ZrNiSn half-Heusler, temperature: 300, doping: 20; scattering in proportion to the density of states in r2SCAN with spin-orbit coupling; S (n-type, 10²⁰ cm⁻³, 300 K, τ ∝ 1/DOS) -139 μV/K; Seebeck coefficient at room temperature and a hole concentration of 10²⁰ cm⁻³ (scattering rate proportional to the DOS) 203 μV/K
Li4BaAs2 in R-3m, temperature: 300, doping: 20; scattering in proportion to the density of states in r2SCAN with spin-orbit coupling; S (n-type, 10²⁰ cm⁻³, 300 K, τ ∝ 1/DOS) -93 μV/K; Seebeck coefficient at room temperature and a hole concentration of 10²⁰ cm⁻³ (scattering rate proportional to the DOS) 58 μV/K
Mg2CdSb2 in Ibca, temperature: 300, doping: 20; scattering in proportion to the density of states in r2SCAN with spin-orbit coupling; S (n-type, 10²⁰ cm⁻³, 300 K, τ ∝ 1/DOS) 7 μV/K; Seebeck coefficient at room temperature and a hole concentration of 10²⁰ cm⁻³ (scattering rate proportional to the DOS) 68 μV/K
B20 RuSi, temperature: 300, doping: 20; scattering in proportion to the density of states in r2SCAN with spin-orbit coupling; S (n-type, 10²⁰ cm⁻³, 300 K, τ ∝ 1/DOS) -376 μV/K; Seebeck coefficient at room temperature and a hole concentration of 10²⁰ cm⁻³ (scattering rate proportional to the DOS) 205 μV/K